The initial uptake of HfCl4 with no inhibitor on clean Ru(0001) vs. amorphous HfO2 with 6.7 OH/nm² (at 10 Pa precursor) was studied in transition-state theory on rev-vdW-DF2//r2SCAN+rVV10 (no better than guessing on published processes) (remark: this method missed its lab check on sticking probabilities; first steps on ideal surfaces, not a film's selectivity; one patch of a glass that a learned potential made; this approach missed its lab check on selectivity; uptake on HfO2 may be too high; uptake on Ru(0001) may be too high), where its base-10 logarithm of the uptake rate on Ru(0001) relative to HfO2 at 150 °C equals 0.0, its base-10 logarithm of the uptake rate on Ru(0001) relative to HfO2 at 250 °C equals 0.0 and its base-10 logarithm of the uptake rate on Ru(0001) relative to HfO2 at 350 °C equals 0.0.